DFT results

GaCuPr in Imm2, no. 44
functional: DFT-r2SCAN
remark: 4f moments left out
net magnetization: 0.00 μB/atom

Sc3SiC in Pm-3m, no. 221
functional: DFT-PBE
net magnetization: 0.00 μB/atom

GaTlCs2F6 in Fm-3m, no. 225
functional: DFT-PBE
net magnetization: 0.00 μB/atom

tetradymite-type Sb2Te2Se in R-3m
functional: DFT-PBE
net magnetization: 0.00 μB/atom